Task: estimate the r2SCAN result for a dilute Ti solute in β-ZrSi (Cmcm).
Answer: solution energy of Ti on the Zr site -1.31 eV, enthalpy of solution of Ti substituting for Zr at the solubility limit 0.27 eV and misfit volume of substitutional titanium on the zirconium sublattice -5.1 Å3